DFT results

HISS run on interstitial H near the interfaces of the Si(001)/SiO2/ZrO2 stack, 0.7 Å into the amorphous SiO2 from interface 1, the upper (001) face of Si against SiO2, bonded to 2 Si at charge +1, bonded to 1 Zr at charge -1 (remark: one site in one model; one charge is only metastable; its rebonding leaves an atom further out short of a bond; its depth differs with its charge; the same calculation in HSE06 missed its lab check) finished: E_t − E_v (0/-1), Si = -0.34 eV
TASK run on Pt substituting for Si near the interface between SiO2 and Si(001), 3.6 Å into the Si from interface 1 (remark: one site in one model) finished: E_t − E_v (0/-1), Si = 0.64 eV
HSE06 run on silicon monovacancy near the interface of Si2N2O with the (001) face of silicon, 5.2 Å into the Si from interface 1, at a site bonded to 4 Si (remark: one site in one model; one charge is only metastable; this method missed its lab check) finished: E_t − E_v (+2/0), Si = -0.19 eV, CTL (+2/0) depth below the Si CBM = 1.31 eV, (+2/0) charge transition level above the VBM of amorphous Si2N2O = 1.30 eV, E_CBM(a-Si2N2O) − ε(+2/0) = 3.71 eV
TASK run on O vacancy near the interface of Hf0.5Zr0.5O2/SiO2 on the Si(001) substrate, 1.3 Å into the amorphous SiO2 from interface 4, the lower (001) face of Si against SiO2, at a site bonded to 2 Si (remark: one site in one model; one charge is only metastable; the same calculation in HSE06 missed its lab check) finished: E_t − E_v (+2/+1), Si = -0.12 eV, E_t − E_v (+2/0), Si = -0.71 eV, E_t − E_v (+1/0), Si = -1.29 eV
TASK run on Si(001) surface covered with Si4O5N2, Si dangling bond (backed by three Si, a model of the Pb1 centre) with As in place of the Si near the interface, 1.1 Å into the Si from interface 2 (remark: one site in one model; one charge is only metastable; the same calculation in HSE06 missed its lab check) finished: E_t − E_v (+2/+1), Si = -0.78 eV, E_t − E_v (+2/0), Si = -1.06 eV, E_t − E_v (+1/0), Si = -1.34 eV
HSE06 run on N on Si's site near the interface of pseudomorphic Si0.75Ge0.25 on Si(001), 3.1 Å into the Si0.75Ge0.25 from interface 1, at a site bonded to 4 Si (remark: one site in one model; this method missed its lab check) finished: E_t − E_v (0/-1), Si = 0.85 eV, CTL (0/-1) depth below the Si CBM = 0.28 eV
r2SCAN run on a Si vacancy near the interface of HfO2/SiO2 on Si(001), 7.2 Å into the Si from interface 1, the upper (001) face of Si against SiO2, at a site bonded to 4 Si (remark: one site in one model; one charge is only metastable; a nearby site is lower; a lower state of another sort isn't counted; the same calculation in HSE06 missed its lab check) finished: E_t − E_v (+2/+1), Si = -0.30 eV
HISS run on V_Si-4H complex near the HfO2/Si(001) interface, 3.1 Å into the Si from interface 1, the upper (001) face of Si against HfO2 (remark: one site in one model; its depth differs with its charge; the same calculation in HSE06 missed its lab check) finished: E_t − E_v (+2/+1), Si = 0.34 eV, E_t − E_v (+1/0), Si = 0.71 eV